Simulation summary

crystal; space group; case; theory; remark; (+1/0) charge transition level above the VBM [eV]; rate of change with pressure of ET − EV for the (+1/0) level [meV/GPa]; pressure coefficient of the (+1/0) transition level relative to the conduction band, as depth below the CBM [meV/GPa]
monoclinic HfO₂; No. 14; Ti–H complex (Ti_Hf–Hᵢ), ground-state configuration in each charge state; DD-r2SCAN; not checked against measurements; 3.66; 10; -2